hybrid DFT (HSE06) run on HgPdCl6 [P-31c, trigonal] finished: calculated E_gap = 1.68 eV